Computed values

Y5Mo2O12 [C2] by spin-polarised G0W0 from HSE06 (with r2SCAN+U's spin-orbit coupling added) → conduction-band-edge exchange splitting ΔE_ex (G₀W₀/HSE06 + SOC) 0.15 eV, G0W0(HSE06) quasiparticle gap including SOC 1.89 eV, energy of the lowest unoccupied d state above the CBM (G0W0 on HSE06, with SOC) 0.00 eV